Task: estimate the MACE-MPA-0+D3(BJ) (machine-learned potential) result for Na₂GeS₃ (P2₁/c).
Answer: ΔEf -1.0 eV atom⁻¹

Q: What does AM05 give for PdPt₃Si₈ (C2/m) (remark: doubtful: the k-mesh, or the interpolation on it, may be too coarse)?
A: The density of states within about 0.4 eV of the Fermi energy is 0.332 states/eV per atom.

Q: What does r2SCAN+rVV10 give for Ga substituting for Ge in BaB2GeO6 (R-3) (1 in 7) (remark: doubtful: it includes the strain energy of another functional's geometry)?
A: The substitution energy E_sub is 1.6 eV.

Q: What does PBEsol+U give for CoPtF₆ (R3̄)?
A: The calculated largest Eg near the Fermi energy is 1.925 eV and the calculated HOMO-LUMO energy gap ΔEHL is 1.925 eV.